Simulation summary

crystal  system  method  remark  quadrupole coupling eQVzz/h of ⁹¹Zr [MHz]  net spin on the atom (in its Voronoi cell) [electrons]
monoclinic ZrO2  N-for-O substitution neighboring a Si-for-Zr substitution, charge 0, spin 1/2, on the O site with 4 Zr at a mean 2.21 Å, about C1 symmetry, nucleus: Zr with 6 O at 2.00 to 2.27 Å and 1 N at 2.86 Å, 2.86 Å from the atom with the most spin  DD-PBE0 on HSE06 geometries  this charge is never the stable one  -55.0  0.004